trisodium orthovanadate (I-42m, #121), Zr<sub>V</sub>, 1 out of 4 by r2SCAN+D3(BJ)-ATM -> net spin magnetisation per cell 1 Bohr magnetons, maximum atom-resolved spin moment 0.195 Bohr magnetons
InGaAlP3 (Cm), neutral Al vacancy, 36-atom cell by r2SCAN+D3(BJ) (remark: doubtful: the moment doesn't fit the electron count, so bands are partly filled on this k-mesh) -> net spin magnetisation per cell 2.509 Bohr magnetons, maximum atom-resolved spin moment 0.260 Bohr magnetons
ScInSi<sub>2</sub>O<sub>7</sub> (C2, #5), neutral Sc<sub>i</sub>, 33-atom simulation cell by DFT (LDA) -> net spin magnetisation per cell 1 Bohr magnetons, maximum atom-resolved spin moment 0.401 Bohr magnetons
WMoSe<sub>4</sub> (P-3m1, #164), Bi<sub>Se</sub> (site 2 of 4), 12.5% Bi doping by DFT-HSE06 (remark: doubtful) -> net spin magnetisation per cell 0.167 Bohr magnetons, maximum atom-resolved spin moment 0.057 Bohr magnetons
GeSi<sub>5</sub>N<sub>8</sub> (I-4, #82), C<sub>N</sub> (next to 1 Ge and 2 Si), 1 out of 16 by DFT-PBEsol -> net spin magnetisation per cell 0.999 Bohr magnetons, maximum atom-resolved spin moment 0.347 Bohr magnetons
half-Heusler ZrNiSn (F-43m), Cu substituting for Ni, 25% Cu by rSCAN (remark: doubtful) -> net spin magnetisation per cell 0.231 Bohr magnetons, maximum atom-resolved spin moment 0.022 Bohr magnetons
Al<sub>6</sub>P<sub>2</sub>AsSb<sub>3</sub> (Pmm2, #25), Cd<sub>Al</sub> (site 5 of 6), 1 out of 24 by DFT-PBE (remark: doubtful) -> net spin magnetisation per cell 0.144 Bohr magnetons, maximum atom-resolved spin moment 0.035 Bohr magnetons
scheelite-type calcium selenate, neutral V<sub>Se</sub>, 24-atom simulation cell by DFT-PBEsol -> net spin magnetisation per cell 2 Bohr magnetons, maximum atom-resolved spin moment 0.341 Bohr magnetons
Al2CTe (R3m), neutral C vacancy, 28-atom cell by vdW-DF (remark: doubtful: the moment doesn't fit the electron count, so bands are partly filled on this k-mesh) -> net spin magnetisation per cell 1.777 Bohr magnetons, maximum atom-resolved spin moment 0.341 Bohr magnetons
InAlP<sub>2</sub> (P-4m2, #115), Si<sub>Al</sub>, 1 out of 8 by DFT-PBE (remark: doubtful) -> net spin magnetisation per cell 0.006 Bohr magnetons, maximum atom-resolved spin moment 0.000 Bohr magnetons
Ag<sub>2</sub>AlGaTe<sub>4</sub> (I-4, #82), Co<sub>Al</sub>, 1 out of 4 by DFT-PBE -> net spin magnetisation per cell 2.002 Bohr magnetons, maximum atom-resolved spin moment 1.686 Bohr magnetons
Mg<sub>4</sub>CdS<sub>5</sub> (R3m, #160), I<sub>S</sub> (site 1 of 5), 20% I doping by DFT-PBE (remark: doubtful) -> net spin magnetisation per cell 0.225 Bohr magnetons, maximum atom-resolved spin moment 0.023 Bohr magnetons
Si<sub>2</sub>CO<sub>6</sub> (C2, #5), N<sub>O</sub> (site 1 of 3), 4.17% N doping by DFT (LDA) -> net spin magnetisation per cell 1 Bohr magnetons, maximum atom-resolved spin moment 0.513 Bohr magnetons
MgZnO2 (Cm), neutral Zn vacancy (site 1 of 4), 32-atom cell by DFT-r2SCAN -> net spin magnetisation per cell 2 Bohr magnetons, maximum atom-resolved spin moment 0.495 Bohr magnetons
Li<sub>8</sub>S<sub>3</sub>O (Pm-3m, #221), P<sub>O</sub>, 1 out of 4 by DFT-PBE -> net spin magnetisation per cell 0.999 Bohr magnetons, maximum atom-resolved spin moment 0.275 Bohr magnetons
lanthanum dititanate (Cmc2<sub>1</sub>, #36), neutral V<sub>O</sub> (site 3 of 7), 44-atom simulation cell by DFT-PBE (remark: doubtful) -> net spin magnetisation per cell 0.223 Bohr magnetons, maximum atom-resolved spin moment 0.070 Bohr magnetons
InGaAs<sub>2</sub> (P3m1, #156), neutral V<sub>As</sub> (site 3 of 6), 48-atom simulation cell by revPBE+D3(BJ) (remark: doubtful: the moment doesn't fit the electron count, so bands are partly filled on this k-mesh) -> net spin magnetisation per cell 0.720 Bohr magnetons, maximum atom-resolved spin moment 0.110 Bohr magnetons
In<sub>2</sub>PO<sub>5</sub> (P-1, #2), N<sub>O</sub> (site 1 of 5), 1 out of 20 by DFT-PBEsol -> net spin magnetisation per cell 1 Bohr magnetons, maximum atom-resolved spin moment 0.194 Bohr magnetons
rock-salt magnesium monoxide, Sb<sub>Mg</sub>, 1 out of 16 by DFT (LDA) (remark: doubtful: the moment doesn't fit the electron count, so bands are partly filled on this k-mesh) -> net spin magnetisation per cell 0.717 Bohr magnetons, maximum atom-resolved spin moment 0.219 Bohr magnetons
Al<sub>3</sub>PSb<sub>2</sub> (Cm, #8), Sn<sub>Al</sub> (next to 2 P and 2 Sb), 1 out of 15 by DFT-HSE06 (remark: doubtful) -> net spin magnetisation per cell 1 Bohr magnetons
GeSi<sub>3</sub> (Pm, #6), In<sub>Ge</sub> (site 1 of 3), 1 out of 6 by DFT-PBE (remark: doubtful) -> net spin magnetisation per cell 0.000 Bohr magnetons, maximum atom-resolved spin moment 0.000 Bohr magnetons
GeSb<sub>2</sub>Se<sub>2</sub>Te<sub>2</sub>, Bi<sub>Te</sub> (site 1 of 2) in a sheet, 1 out of 8 by HSEsol (remark: doubtful) -> net spin magnetisation per cell 0.966 Bohr magnetons
RbTlO (P4/nmm), P substituting for O, 1 in 8 by DFT-PBEsol (remark: doubtful) -> net spin magnetisation per cell 1 Bohr magnetons
cubic yttrium sesquioxide (Ia-3, #206), neutral Li<sub>i</sub>, 40-atom simulation cell by DFT-PBEsol -> net spin magnetisation per cell 0.925 Bohr magnetons, maximum atom-resolved spin moment 0.061 Bohr magnetons